Calculated properties

Within r2SCAN meta-GGA, interstitial O in amorphous InGaZnO4 of low density (5.24 g/cm³) (at a site where it rests at charge 0 as a peroxide ion, with O bonded to Ga at 1.99 Å, In at 2.21 Å, and O bonded to Zn at 2.07 Å, In at 2.25 Å, Zn at 2.29 Å) (remark: a learned potential made the glass; not checked against measurements, and a related check on crystals missed; a single hole may be bound too weakly; one site in one model; a lower form of another sort isn't counted) is found to have an E_c − ε(-/0) of 0.43 eV and an ε(-/0) − E_v of 0.92 eV.